DFT results

| compound | space group | case | theory | remark | result |
|---|---|---|---|---|---|
| K2ScBiTe4 | P2/m | Se substituting for Te (next to 2 Bi, 3 K and 1 Sc), 1 in 16 | LDA | doubtful: it includes the strain energy of another functional's geometry | ΔE_sub -0.42 eV |
| SrIr2In2 | P4/nmm | neutral Ir vacancy (4-fold site), 30-atom cell | r2SCAN | - | mean radial shift ⟨Δr⟩ of the defect's first neighbours (negative if inward) -0.142 Å; maximum host-atom displacement Δr_max 0.193 Å |
| TiAu3Zn2 | P4/mmm | - | PBEsol | - | lowest zone-center optical phonon frequency (negative if imaginary) 51.85 cm^-1 |
| SrMg2Au4Al | R-3m | - | HSE06 | doubtful: it includes the strain energy of another functional's geometry | formation energy from the elements -0.55 eV per atom |